First-principles data

At the r2SCAN molecular dynamics level, the recoil ejection of Ti from the surface of TiN(100) with 2 O substituted for each N at 11.2 per nm², from the bare surface (kick along the outward normal to the Ti atom, which has 5 Ti-O bonds to the surface and lies 0.44 Å below the highest atom, 0.71 nm² cell at 0 K, one trajectory after a recoil of 11.6 eV) shows a kinetic energy of the Ti along the normal (at 8.05 fs) of 10.25 eV, a kinetic energy of the Ti along the normal (at 16.75 fs) of 8.49 eV, a kinetic energy of the Ti along the normal (at 24.8 fs) of 6.66 eV, a kinetic energy of the Ti along the normal (at 36.21 fs) of 4.20 eV, a kinetic energy of the Ti along the normal (at 50.79 fs) of 2.49 eV and a kinetic energy of the Ti along the normal (at 67.63 fs) of 1.59 eV.